First-principles data

crystal & symmetry & system & functional & remark & m_e* [m_0] \\
\hline
CdBr2 & R-3m & sheet, 2 layers & DFT-LDA & - & 0.28 \\
Zn2MnNbO6 & P1 & - & r2SCAN+rVV10 & - & 1.04 \\
CaBiS2Br & C2/m & - & r2SCAN+D3(BJ)+SOC & - & 0.59 \\
ReSeTe & P-1 & nanosheet, 1 layer & r2SCAN+D3(BJ) & doubtful & 2.38 \\
MgTe & Cmc21 & - & TASK & doubtful & 0.39 \\
Al5GaSi6P6 & Cm & - & BEEF-vdW & doubtful & 0.36 \\
barium strontium calcium oxide (BaSr2CaO4) & P4/mmm & - & DFT-LDA & - & 0.51 \\
CsSnF2Br & Cm & - & GGA-PBEsol & doubtful & 0.92 \\
indium gallium aluminum arsenide (In2GaAl2As5) & C2 & - & r2SCAN meta-GGA & - & 0.08 \\
Ca3Sn2PbHg3O6Cl6 & Cm & - & HLE16 & - & 1.15 \\
Ca3Bi3As2PSe3 & Cm & - & GGA-PBEsol & - & 0.71 \\
yttrium gallium iodide (YGaI4) & C2/m & nanosheet, 3 layers & TASK & doubtful: the result may have an error that comes from the set-up or the analysis & 0.79 \\